Crystal & Case & Theory & Remark & Result \\
\hline
reaction Al(C2H5)2(dmap)* → Al(C2H5)(dmap)* + C2H5* on Al-terminated Ni2Al3(10-11) & dmap: 1-dimethylamino-2-propoxide & harmonic transition-state theory on RPBE//rev-vdW-DF2 & no saddle was found on the path & base-10 logarithm of the forward reaction rate constant in s⁻¹ at 200 °C 7.6; base-10 logarithm of the forward reaction rate constant in s⁻¹ at 300 °C 8.6; base-10 logarithm of the forward reaction rate constant in s⁻¹ at 400 °C 9.3; log10 of the reverse rate constant in s⁻¹ at 300 °C, per site at unit coverages 0.5; log10 of the reactive sticking coefficient at 300 °C -7.8 \\
Rh(CH₂CHCH₂)₃* → Rh(CH₂CHCH₂)₂* + CH₂CHCH₂* on NH/Rh(211) (NH precoverage = 7.9 nm⁻²) & periodic surface cell of 1.78 square nanometres & rev-vdW-DF2 & this method missed its lab check on clean surfaces' barriers; the clean surface's value is doubtful & transition-state energy relative to that on the clean surface, both referenced to the gas phase 2.55 eV \\
gaseous NbF5(NCMe) & name: (acetonitrile)pentafluoroniobium & ωB97M-V without VV10//ωB97X-D3(BJ) & - & magnitude of the dipole moment 7.99 D \\
gold at the coincidence-lattice interface of molybdenum (110) with the nitrogen-terminated (111) face of TiN & area per solute 0.98 nm², supercell with 14:13 surface cells, rotation angle 0.8°, in-plane strains in TiN of 0.2% and -2.7% & r2SCAN & this method missed its lab check; an idealized interface, with no sites tried inside the TiN; the fracture surfaces are metastable & Rice-Wang change in work of separation per solute atom, solute on the Mo fracture surface (negative if embrittling) -1.61 eV; solute-induced change in work of separation, with the solute on the Mo side after fracture -0.26 J/m² \\
TiN/Al₀.₆₇Sc₀.₃₃N/TiN stack in short circuit ((0001)-oriented wurtzite film, Ti-terminated (111) electrodes) & 8 cation planes thick, ordered alloy with zigzag chains of the rarer cation, rock-salt TiN strained to fit the film, abrupt single-domain model, polarized from bottom to top, with one N vacancy in the layer of cation plane 7 from the bottom, one per 55 Å², neutral cell, planes counted from the interface that the polarization points away from & r2SCAN+rVV10 & not checked against measurements; the electrode is strained by up to 5.6% & cation ⟨q_Bader⟩ in cation layer 1 2.14 e; cation ⟨q_Bader⟩ in cation layer 2 2.23 e; cation ⟨q_Bader⟩ in cation layer 3 2.23 e; cation ⟨q_Bader⟩ in cation layer 4 2.23 e; cation ⟨q_Bader⟩ in cation layer 5 2.23 e; cation ⟨q_Bader⟩ in cation layer 6 2.21 e \\
α-cristobalite SiO₂(101) slab bearing 4.9 single silanols (≡Si-OH) per square nanometer of surface & band of the Si-O stretch of OH bonded to Si (one mode per cell) at the reacting site after the step Hf-O-H* + Ti(OMe)4 → Hf-O-Ti(OMe)3* + MeOH (earlier: HfCl4 binds at O-H and loses Cl as HCl, then H2O replaces the grafted group's Cl with OH, releasing HCl (three times)), slab model with a cell area of 1.6 nm² & r2SCAN+rVV10 & not checked against measurements; the product may have lower forms & absolute IR intensity A per cell (E-field perpendicular to the surface) 54 km/mol \\
bare (010) surface of NiSi (space group Pnma, b < a and b < c) & surface Ni atom (bonded to 4 Si, and to C and Ni of the adsorbate; 0.3 Å above the adsorbate-free surface's top heavy atom) beside intact adsorbed Ni(CO)4, surface coverage 0.89 nm⁻² & RPBE ΔSCF on r2SCAN+rVV10 geometries & its lab check passed, but had no case like this; the thin slab distorts; the surface is metastable, as it has a lower form; partly dissociated, with a bond stretched by over 18%; its calibration, in a metal, may not carry over; at best metastable, as a reacted form is lower & EB(Ni 2p3/2) (EF = 0, calibrated to one experimental line) 853.73 eV \\
Si(001)-(2×1)-H surface with the in-plane lattice strained +3.0% from its unstrained value & neutral N atom on Si's site, 2.51 nm² simulation cell & RPBE//r2SCAN+rVV10 & r2SCAN+rVV10 missed its lab check; includes a rearrangement of the surface; the dopant has lost some of that site's bonds & energy of the atom in the second layer relative to the ninth layer -1.00 eV; E_seg, 9th → 3rd layer, between dimer rows (negative if favorable) 0.22 eV; E_seg(9→6), negative = favourable -0.12 eV \\